DFT results

- oxygen interstitial near the heterointerface of an amorphous Al2O3 film on amorphous InGaZn4O7, 0.1 Å into a-Al2O3 from interface 1, q = +2: 2 O neighbors, q = -2: 2 Al + 3 Zn neighbors, EF = E_VBM(a-InGaZn4O7), O2 molecule reference: DFT-r2SCAN (remark: one site in one model; not checked against measurements) formation energy (charge +2) 1.69 eV